Simulation summary

## MnTl3Zr5 (P63/mcm)
DFT-r2SCAN results
theoretical E_gap: 0.00 eV

## F4MgNi (Cmmm)
r2SCAN+U results
theoretical smallest direct gap: 5.04 eV

## radium chloride (RaCl2) (Fm-3m)
r2SCAN+rVV10 results
theoretical smallest direct gap: 5.76 eV

## F4MnNi (P2/c)
r2SCAN+U results
theoretical E_gap: 3.48 eV

## BCMn2O6 (P1)
DFT-r2SCAN results
magnetization M: 0.00 μ_B/atom

## Ba2SiO3S (R-3m)
DFT-PBE results
mass density: 4.00 g/cm³
atomization energy per atom: 5.53 eV/atom

## Rb3LuI6 (C2)
DFT-HSE06 results
theoretical E_gap: 4.84 eV

## FeO4Y (I41/amd)
DFT-PBE results
theoretical E_gap: 0.34 eV

## BO4Pa (I41/amd)
DFT-r2SCAN results
compression modulus: 219 GPa

## KNaNi2O4 (C2/m)
r2SCANh results
electronic band gap (r2SCANh hybrid meta-GGA): 1.71 eV
minimum direct gap minus fundamental gap from r2SCANh: 0.25 eV

## Cl3Cr2O3Sc (P21/m)
r2SCAN+rVV10 results
compression modulus: 45 GPa

## AsAuYb (P-62m)
DFT-r2SCAN results
mass density: 11.93 g/cm³
formation energy ΔE_cp relative to the most competing phases: -29 meV/atom
atomization energy per atom: 3.75 eV/atom
D(E_F): 0.13 per eV per atom

## Ru3Sn (Pm-3n)
DFT-r2SCAN results
maximum local magnetic moment: 1.21 Bohr magnetons
magnetization: 0.69 T
absolute spin polarisation at the Fermi level: 2 %
energy of the lowest non-ferromagnetic order relative to the ferromagnetic state: 31 meV per magnetic atom

## CeLiTl4 (P-3m1)
DFT-PBE results
cell volume per atom: 27.6 Å^3/atom

## Al3Pd2RhSc3 (P-62m)
DFT-r2SCAN results
magnetization M: 0.00 μ_B/atom

## Ag3Al6Ce (P6/mmm)
DFT-r2SCAN results
absolute spin polarisation at the Fermi level: 0.0 %